We ran LDA on Al3HgZn2Sc6 (Cmmm) (remark: doubtful: it includes the strain energy of another functional's geometry) and found that its mixing enthalpy with respect to P4/mmm Sc2ZnAl and P4/mmm Sc2HgAl is 5.282 meV per atom. We ran LDA on Al3Hg2ZnSc6 (Cmmm) (remark: doubtful: it includes the strain energy of another functional's geometry) and found that its mixing enthalpy with respect to P4/mmm Sc2ZnAl and P4/mmm Sc2HgAl is 4.776 meV per atom.